Computed values

C₃HfMo₂Nb₃ in P3m1; revTPSS; mean density of states in a window of roughly ±0.2 eV centred on EF: 0.487 states/eV per atom
ordered Sc₀.₅Ga₀.₅N in Pna2₁, constrained to the ScAlN₂ lattice; HSE06; computed lowest direct bandgap: 4.474 eV